Compound; Space group; Theory; Effective mass of electrons [m_0]
PdSbO4; P2/c; r²SCAN; 2.20